Calculations on substitutional tellurium on the antimony site (next to 5 In and 1 Sb) in As1 In3 Sb2 in Cm (on 1 of 8 sublattice sites) with vdW-DF-C09 (remark: doubtful: it includes the strain energy of another functional's geometry) yield a substitution energy of -0.45 eV. Calculations on substitutional arsenic on the bismuth site (site 2 of 2) in strontium bismuth oxide SrBiO3 in C2/c (on 1 of 8 sublattice sites) with SevenNet-l3i5 (machine-learned potential) yield a substitution energy of -0.90 eV. Calculations on Sb substituting for Sn in CdGa2SnO6 in C2/c (1 in 4) with GGA-PBEsol yield a substitution energy of 1.33 eV. With HSE, we obtain for substitutional bromine on the iodine site in I1 Mo3 S3 in R-3 (on 1 of 4 sublattice sites) (remark: doubtful: the cell isn't fully relaxed) a substitution energy of -0.56 eV. With MACE-MPA-0 (machine-learned potential), we obtain for substitutional gold on the silicon site in η-Fe5Si3 (on 1 of 12 sublattice sites) a substitution energy of 3.00 eV. With r²SCAN+rVV10, we obtain for substitutional manganese on the titanium site in thallium indium titanium chloride Tl2InTiCl6 in R-3 (on 1 of 4 sublattice sites) (remark: doubtful: the reference from which the result counts may be unsound) a substitution energy of 0.81 eV. With GGA-PBEsol, we obtain for substitutional chlorine on the selenium site (site 2 of 3) in As1 Se5 Y6 in C2/m (on 1 of 15 sublattice sites) a substitution energy of 1.08 eV. With HSE, we obtain for substitutional chlorine on the oxygen site (next to 2 Bi and 1 In) in indium bismuth oxide InBiO4 in P2/c (on 1 of 16 sublattice sites) (remark: doubtful: it includes the strain energy of another functional's geometry) a substitution energy of 1.90 eV. With r²SCAN+D3(BJ), we obtain for substitutional aluminum on the tin site (next to 6 S) in S6 Se4 Sn5 in Cm (on 1 of 10 sublattice sites) a substitution energy of -0.48 eV. Calculations on Sn substituting for Ga in V6PtGa in Pm-3 (1 in 4) with PET-OMat-S (machine-learned potential) yield a substitution energy of 0.67 eV. With MACE-MPA-0 (machine-learned potential), we obtain for Cu substituting for Ni in Y3NiAl3 in P-1 (1 in 4) a substitution energy of 0.51 eV. Calculations on substitutional chlorine on the tellurium site (next to 3 Be and 1 Zn) in beryllium mercury zinc telluride Be3HgZn2Te6 in P3m1 (on 1 of 18 sublattice sites) with DFT-LDA (remark: doubtful: it includes the strain energy of another functional's geometry) yield a substitution energy of 0.80 eV.